Task: estimate the r2SCAN result for Ni replacing Al at the coincident-site interface formed by Al-terminated θ-CuAl2(001) and O-terminated α-quartz SiO2(0001) (solute at an Al site, 3.0 Å from the interface plane, 1.08 nm² of interface per solute atom, matching 3:5 surface unit cells, rotated 15°, SiO2 at 3.5% and -0.4% strain) (remark: not checked against measurements; an idealized interface, with no sites tried inside the SiO2; the partner has distorted; may depend strongly on the coverage; the solute relaxes over 1 Å off that site).
Answer: segregation energy E_seg (zero: solute substituting in bulk CuAl2, negative: bound) -0.34 eV